Relaxed structures from a DFT study of the aqueous oxidation of the Si-H bond of Si-H at a corner of a ten-atom cage cut from silicon and capped with H, as on a (111) face (a cluster model of silicon) by H2O2 with HCl; 3 further explicit waters, its parts already together, one-step oxidation

They can include metastable forms and fragments. Learned potentials proposed many of the starting structures.

The reactants' complex (1 Cl, 25 H, 5 O and 10 Si atoms, singlet), relaxed in B3LYP-D4 in a continuum of water:
41
pbc="F F F"
Si 2.454 -3.008 0.843
Si 3.885 -1.27 0.172
Si 3.661 0.556 1.633
Si 1.435 1.312 1.623
Si 0.129 -0.486 2.378
Si 0.229 -2.251 0.835
Si -0.291 -1.62 -1.365
Si 1.076 0.169 -2.026
H 0.728 0.594 -3.413
Si 3.298 -0.595 -1.998
Si 0.964 2.005 -0.57
O -2.434 1.29 -3.121
O -3.288 1.587 -2.006
Cl -5.352 -0.579 -1.916
O -2.194 2.782 1.956
O -2.168 0.866 0.231
O -3.815 -0.997 0.742
H 2.827 -3.469 2.209
H 2.608 -4.164 -0.085
H 5.298 -1.752 0.186
H 4.053 0.147 3.011
H 4.578 1.649 1.205
H 1.302 2.465 2.561
H -1.268 -0.083 2.679
H 0.732 -0.97 3.654
H -0.672 -3.357 1.273
H 0.019 -2.781 -2.249
H -1.732 -1.31 -1.529
H 4.213 0.491 -2.451
H 3.455 -1.741 -2.938
H -0.331 2.725 -0.671
H 2.033 2.965 -0.971
H -2.73 1.939 -3.786
H -3.999 0.868 -2.049
H -2.196 1.62 0.918
H -1.551 3.464 1.7
H -1.887 2.465 2.821
H -2.807 0.1 0.51
H -2.523 1.212 -0.651
H -4.353 -0.975 -0.092
H -3.383 -1.866 0.749

The products' complex (1 Cl, 25 H, 5 O and 10 Si atoms, singlet), relaxed in B3LYP-D4 in a continuum of water:
41
pbc="F F F"
Si -0.671 2.926 3.551
Si -1.293 3.459 1.351
Si -3.32 2.393 0.84
Si -3.064 0.069 1.038
Si -2.446 -0.455 3.24
Si -0.419 0.603 3.766
Si 1.251 -0.135 2.289
Si 0.648 0.395 0.085
H 2.436 -1.651 -1.02
Si 0.37 2.719 -0.134
Si -1.387 -0.668 -0.433
O 1.905 -0.153 -0.896
O 2.766 -2.568 -1.3
Cl 1.915 0.456 -3.865
O 3.893 -1.956 -3.527
O 0.687 -3.756 -2.115
O -0.116 -1.958 -3.957
H -1.716 3.407 4.498
H 0.608 3.607 3.894
H -1.452 4.936 1.216
H -3.74 2.741 -0.546
H -4.383 2.862 1.772
H -4.35 -0.61 0.701
H -3.507 -0.003 4.183
H -2.299 -1.93 3.387
H -0.021 0.267 5.164
H 1.43 -1.609 2.415
H 2.55 0.515 2.621
H -0.02 3.051 -1.533
H 1.658 3.408 0.159
H -1.782 -0.367 -1.838
H -1.232 -2.145 -0.31
H 1.893 0.113 -1.858
H 3.293 -2.387 -2.163
H 0.488 -1.179 -3.928
H 4.81 -1.647 -3.455
H 3.36 -1.149 -3.738
H 0.011 -3.806 -1.42
H 1.913 -3.093 -1.592
H 0.331 -3.107 -2.784
H -0.993 -1.596 -3.757

The reactants' complex (1 Cl, 25 H, 5 O and 10 Si atoms, singlet), relaxed in B3LYP-D4 in a continuum of water:
41
pbc="F F F"
Si -2.704 -1.308 -1.199
Si -3.079 0.986 -0.867
Si -3.013 2.097 -2.934
Si -0.914 1.784 -3.936
Si -0.576 -0.512 -4.284
Si -0.619 -1.637 -2.225
Si 1.065 -0.787 -0.829
Si 0.705 1.5 -0.449
H 1.775 2.049 0.432
Si -1.401 1.854 0.526
Si 0.763 2.613 -2.517
O 0.197 -2.012 3.814
O -0.435 -1.03 2.98
Cl 1.05 -0.688 6.162
O 3.478 -0.318 2.093
O 1.331 0.855 3.306
O 2.224 -2.825 2.577
H -2.739 -2.018 0.11
H -3.784 -1.876 -2.053
H -4.413 1.189 -0.231
H -4.082 1.57 -3.828
H -3.266 3.551 -2.73
H -0.868 2.504 -5.243
H 0.736 -0.736 -4.953
H -1.641 -1.048 -5.178
H -0.396 -3.096 -2.445
H 1.063 -1.539 0.45
H 2.395 -0.978 -1.473
H -1.617 3.316 0.714
H -1.477 1.207 1.863
H 0.565 4.075 -2.309
H 2.095 2.422 -3.155
H 0.518 -1.525 4.74
H 1.046 -2.37 3.291
H 2.703 -3.507 3.079
H 4.311 -0.242 2.582
H 3.181 -1.241 2.236
H 1.458 0.702 4.263
H 0.226 -0.251 3.008
H 1.982 -3.24 1.731
H 2.158 0.509 2.882
